Simulation summary

Calculations on gaseous AlMe2(OCH2CF3) with PBE0-D3(BJ) yield a dipole moment of 2.27 D, a HOMO energy of -7.87 eV, a computed HOMO-LUMO gap of 7.32 eV, a zero-point energy of 312.0 kJ/mol, a standard entropy at 298 K of 461 J/(mol K) and a harmonic wavenumber of the strongest infrared band of 1221 cm-1.